Compound	Space group	Case	Method	Remark	Result
LaMn<sub>2</sub>GeSi	I4mm, no. 107	+1.5% biaxial strain in the (001) plane, other dimensions held	DFT-PBEsol	-	density of states within about 0.2 eV of the Fermi level 0.659 states/eV per atom; spin polarisation near the Fermi level -19.76 %; largest spin moment on one atom 1.944 μB; magnetocrystalline anisotropy (positive for an easy axis) 0.391 meV/atom; magnetocrystalline anisotropy per volume (positive for an easy axis) 3.590 MJ/m³; orbital moment of the most magnetic element 0.028 μB
La2Cd2Ge	Cmcm	+0.75% uniaxial strain along [100]	DFT-PBEsol	-	density of states within about 0.2 eV of the Fermi level 0.922 states/eV per atom; energy relative to the unstrained cell 0.243 meV/atom; uniaxial stress, positive in tension 0.510 GPa
LiLuO<sub>2</sub>	I4<sub>1</sub>/amd, no. 141	+0.75% biaxial strain in the (110) plane	AM05	-	volume 11.9 Å³/atom
SnZnSi<sub>2</sub>O<sub>6</sub>	R3, no. 146	-	r2SCAN+rVV10	-	density 4.438 g/cm³; mean distance to the nearest neighbour 1.825 Å; lattice constant a 4.747 Å; lattice constant c 19.34 Å; mean distance from the Si site to its 6 nearest neighbours 1.784 Å
In2Al2STe3	P3m1	+2% biaxial strain in the (0001) plane	N12	-	mean electron mass 0.16 m_e
PbHg4S3Se2	Imm2	-	DFT-HSE06	-	density 7.203 g/cm³; mean distance to the nearest neighbour 2.625 Å; lattice constant a 4.311 Å; lattice constant b 4.351 Å; lattice constant c 31.06 Å; mean distance from the Hg site to its 4 nearest neighbours 2.615 Å
LiAl2B6	P6/mmm	-	DFT-HSE06	without LO-TO splitting	top optical phonon 943 cm-1
W<sub>2</sub>RuPt	Pmmm, no. 47	-	DFT (LDA)	-	volume 14.5 Å³/atom
CdTi<sub>2</sub>Mo	P4/mmm, no. 123	-	DFT-PBEsol	-	bulk modulus 131 GPa
PbAt<sub>2</sub>	P6<sub>3</sub>mc, no. 186	-	DFT (LDA)	-	hole mass (harmonic mean over directions) 0.548 m_e
CdGaSbSe	R3m	-	vdW-DF2	-	calculated band gap 0.00 eV
Sr<sub>4</sub>In<sub>5</sub>La	P4/mmm, no. 123	-	DFT-HSE06	-	volume 33.2 Å³/atom